trigonal PbMn2F6 in P-31m, constrained to the PbCo2F6 lattice; MS-PBEl (remark: doubtful); hole conductivity effective mass (directional harmonic mean) 2.984 m_e
Si24H56BiI9N4 in P-1; r2SCAN; frequency of the lowest Γ-point optical mode (negative values denote imaginary frequencies) 14.03 cm⁻¹
Ag2O in Fd-3m; HSE06; calculated lowest direct bandgap 2.149 eV; vs expt.: Ag2O (Pn-3m): band gap 1.46 eV
monoclinic MgCdSn4O6 in Pm, (001)-plane biaxial strain: -2%; HSE06+D3(BJ); calculated Eg 0.32 eV
La2Ru3CoZn4 in P-4m2; PBEsol; frequency of the lowest Γ-point optical mode (negative values denote imaginary frequencies) -73.79 cm⁻¹
rhombohedral Ge2AlTaO6 in R-3, R-3 configuration, 0% heteroatomic pairs; HSE06 (remark: doubtful: it includes the strain energy of another functional's geometry); formation energy -2.06 eV atom⁻¹
AlB6P7 in R3; HSE06; calculated lowest direct bandgap 3.063 eV
triclinic C9F5N in P-1; RS-DDH (remark: doubtful: the k-mesh, or the interpolation on it, may be too coarse); calculated lowest direct bandgap 5.722 eV
rhombohedral Y3AlTe6 in R-3, at 4 gigapascals; LC-ωPBE; calculated Eg 4.70 eV
trigonal Zn3STe2 in P3m1; GW (G0W0 from PBE); calculated lowest direct bandgap 1.217 eV
CsRb2RhO4 in I-4m2, -3% uniaxial strain along [001]; CHGNet 0.3.0 (machine-learned potential); strain energy per atom 1.208 meV/atom; stress along the uniaxial loading direction (positive for tension) -0.521 GPa
monoclinic K4NaLiB2P4 in Cm, at 2 gigapascals; r2SCANh; onset energy of strong light absorption (abs. coeff. 10/μm) 3.115 eV; reflectivity R(λ = 589 nm) 17.48 %; refractive index n (λ = 589 nm) 2.437; k at 589 nm 0.000; refractive index n (λ = 193 nm) 1.935; k at 193 nm 1.179
ScMo5 in C2/m; PBEsol; near-Fermi-level density of states (DOS, window half-width ≈ 0.2 eV) 0.677 states/eV per atom; GH 96.26 GPa; VRH-averaged elastic modulus E 251.5 GPa; Voigt-Reuss-Hill Poisson ratio ν_VRH 0.306; isotropic aggregate VP 6.136 km/s; transverse sound velocity vt of the polycrystalline aggregate 3.242 km/s
L12 VRh3, (001)-plane biaxial strain: -0.8%; MS-PBEl; avg. Fermi velocity vF 5.190 10⁵ m/s; strain energy per atom 4.842 meV/atom; average in-plane stress (σxx + σyy)/2 (tensile > 0) -4.082 GPa
monoclinic C12H20CoN2O12 in C2/m, at 1.5 gigapascals; vdW-DF-C09; calculated Eg 0.27 eV
monoclinic TlInSe in C2/m; SCAN; near-Fermi-level density of states (DOS, window half-width ≈ 0.2 eV) 0.148 states/eV per atom
1T-silicon ditelluride in P-3m1; r2SCAN+D3(BJ); D_calc 5.647 g/cm³; average nearest-neighbor distance 2.711 Å; lattice parameter a 3.779 Å; Te-site bond length averaged over the 3 nearest neighbours 2.711 Å; vs expt.: SiTe2 (CdI2 type, P-3m1): density 4.39 g/cm³ (pycnometry)
tetragonal AgSn in P4mm; revTPSS (remark: doubtful); near-Fermi-level density of states (DOS, window half-width ≈ 0.2 eV) 0.300 states/eV per atom; total energy with respect to the CsCl structure type -51.49 meV/atom
triclinic C10H16N2O2 in P-1, at 0.5 gigapascals; rVV10 (remark: doubtful: the cell isn't fully relaxed); frequency of the lowest Γ-point optical mode (negative values denote imaginary frequencies) 76.25 cm⁻¹
monoclinic La4SnSbTe2 in P2/m; PBEsol; formation energy -1.34 eV atom⁻¹
PbN3Br in P21/m; LDA; hole conductivity effective mass (directional harmonic mean) 1.418 m_e
orthorhombic HfCoGe in Pnma, (001)-plane biaxial strain: -2.4%; PBEsol; strain energy per atom 14.75 meV/atom; average in-plane stress (σxx + σyy)/2 (tensile > 0) -6.765 GPa
rhombohedral LiBaPb3B3N6 in R-3m; AM05; calculated Eg 0.50 eV
Zr3Pd2Si3 in Cmcm; PET-OMat-S (machine-learned potential) (remark: without LO-TO splitting); highest optical phonon frequency at Γ 442 cm⁻¹
tetragonal FePd5Sb in P4/mmm; MACE-MPA-0 (machine-learned potential); GH 52.74 GPa; VRH-averaged elastic modulus E 140.2 GPa; C11 183.9 GPa; C12 100.8 GPa; C13 120.0 GPa; C33 180.0 GPa
Sn4SeS3Te4 in Cm; r2SCAN+D3(BJ); lattice parameter a 12.95 Å; lattice parameter b 7.839 Å; c-axis length 9.054 Å; D_calc 5.652 g/cm³; average nearest-neighbor distance 2.721 Å; lattice angle β of the conventional cell 132.1 degrees
tetragonal Pr2Fe2O3Se2 in I4/mmm; PBEsol; formation energy -1.91 eV atom⁻¹
orthorhombic Al4NP2Sb in Amm2, Pm configuration, 62% heteroatomic pairs; HSE06; near-Fermi-level density of states (DOS, window half-width ≈ 0.4 eV) 0.094 states/eV per atom
rhombohedral SnSb3 in R-3m; HSE06; near-Fermi-level density of states (DOS, window half-width ≈ 0.2 eV) 0.263 states/eV per atom
monoclinic CoCu2Al4 in C2/m, (001)-plane biaxial strain: +3%; mBEEF; calculated Eg 0.00 eV
CdGeAs2 in P-4m2; rMGGAC; near-Fermi-level density of states (DOS, window half-width ≈ 0.2 eV) 0.031 states/eV per atom
orthorhombic ordered W0.5Mo0.5 in Cmm2; WC; near-Fermi-level density of states (DOS, window half-width ≈ 0.2 eV) 0.569 states/eV per atom